DFT results

When bond scission in CH2CCC* to give CH2C* and C2* on the NiSi(111) slab terminated by Ni and Si and precovered with silicon at 13.0 atoms/nm² (1.16 nm² of surface per periodic cell) is calculated with rev-vdW-DF2, the C-C distance in the transition state (breaking bond) is 2.14 Å, the magnitude of the transition state's imaginary frequency (rigid slab) is 296 cm-1, the net Bader charge on the adsorbate in the transition state is -3.25 e and the zero-point correction to the forward barrier is -0.10 eV. We ran rev-vdW-DF2 on the carbon-depositing step CH2C(O)CHC(C)O* → CH2C(O)CHCO* + C* on the (0001) face of ruthenium and found that its C-C distance in the transition state (breaking bond) is 1.93 Å, its magnitude of the transition state's imaginary frequency (rigid slab) is 284 cm-1, its net Bader charge on the adsorbate in the transition state is -1.26 e and its zero-point correction to the forward barrier is -0.08 eV. We ran rev-vdW-DF2 on C6* (ring) → C6* (chain) on Mo(321) (chain-C6: a chain of bare carbon atoms, ring-C6: a ring of bare carbon atoms) and found that its C-C distance in the transition state (breaking bond) is 2.04 Å, its magnitude of the transition state's imaginary frequency (rigid slab) is 397 cm-1, its net Bader charge on the adsorbate in the transition state is -2.94 e and its zero-point correction to the forward barrier is -0.04 eV. When scission of a ring bond in cyclo[C(CH2CH3)(O)CHCHCHCH]*, yielding CH3CH2C(O)CHCHCHCH*, on Rh(111) is calculated with rev-vdW-DF2, the C-C distance in the transition state (breaking bond) is 2.11 Å, the magnitude of the transition state's imaginary frequency (rigid slab) is 433 cm-1, the net Bader charge on the adsorbate in the transition state is -0.47 e and the zero-point correction to the forward barrier is -0.06 eV. We ran rev-vdW-DF2 on decomposition of adsorbed CHCHCCO to adsorbed CHCHC and adsorbed CO on the Ir(111) surface and found that its C-C distance in the transition state (breaking bond) is 1.81 Å, its magnitude of the transition state's imaginary frequency (rigid slab) is 414 cm-1, its net Bader charge on the adsorbate in the transition state is -0.57 e and its zero-point correction to the forward barrier is -0.04 eV. We ran rev-vdW-DF2 on bond scission in CCCC* to give CCC* and a carbon adatom on the Si-terminated IrSi(011) facet (axes ordered b < a < c) (remark: the barrier may be too low, as DFT didn't follow the whole path) and found that its C-C distance in the transition state (breaking bond) is 2.37 Å, its magnitude of the transition state's imaginary frequency (rigid slab) is 219 cm-1, its net Bader charge on the adsorbate in the transition state is -1.99 e and its zero-point correction to the forward barrier is -0.07 eV. When the reaction cyclo[C(C)CCHCHCH]* → cyclo[CCCHCHCH]* + C* on Al/Ni-terminated NiAl(110) is calculated with rev-vdW-DF2, the C-C distance in the transition state (breaking bond) is 2.11 Å, the magnitude of the transition state's imaginary frequency (rigid slab) is 225 cm-1, the net Bader charge on the adsorbate in the transition state is -2.91 e and the zero-point correction to the forward barrier is -0.04 eV. We ran rev-vdW-DF2 on the dissociation of adsorbed CH3C(O)CC(CH3)O into adsorbed CH3C(C)O and adsorbed CH3CO on the Ru/Si-terminated (110) surface of CsCl-type RuSi and found that its C-C distance in the transition state (breaking bond) is 2.08 Å, its magnitude of the transition state's imaginary frequency (rigid slab) is 154 cm-1, its net Bader charge on the adsorbate in the transition state is -2.35 e and its zero-point correction to the forward barrier is -0.09 eV. When CH3C(CH2)NC(CH3)NC(CH2)CH3* → CH3C(CH2)NC(CH3)NCCH3* + CH2* on Ni-terminated δ-Ni2Si(100) (lattice parameters b < a < c) is calculated with rev-vdW-DF2, the C-C distance in the transition state (breaking bond) is 2.11 Å, the magnitude of the transition state's imaginary frequency (rigid slab) is 198 cm-1, the net Bader charge on the adsorbate in the transition state is -1.10 e and the zero-point correction to the forward barrier is -0.10 eV. We ran rev-vdW-DF2 on the reaction cyclo[C(CHC)CCHCHCH]* → cyclo[CCCHCHCH]* + CHC* on Al-terminated RuAl(100) and found that its C-C distance in the transition state (breaking bond) is 2.10 Å, its magnitude of the transition state's imaginary frequency (rigid slab) is 301 cm-1, its net Bader charge on the adsorbate in the transition state is -3.21 e and its zero-point correction to the forward barrier is -0.09 eV. We ran rev-vdW-DF2 on CCHCHCC(ads) → CHCC(ads) + CHC(ads) on mixed-terminated (Al/Co) CoAl(110) and found that its C-C distance in the transition state (breaking bond) is 2.17 Å, its magnitude of the transition state's imaginary frequency (rigid slab) is 299 cm-1, its net Bader charge on the adsorbate in the transition state is -2.40 e and its zero-point correction to the forward barrier is -0.10 eV. When the cyclo[CCHCHCHCH](a) → CHCHCHCHC(a) step on a TiN(100) slab with mixed N–Ti termination is calculated with rev-vdW-DF2, the C-C distance in the transition state (breaking bond) is 2.32 Å, the magnitude of the transition state's imaginary frequency (rigid slab) is 259 cm-1, the net Bader charge on the adsorbate in the transition state is -0.92 e and the zero-point correction to the forward barrier is -0.08 eV.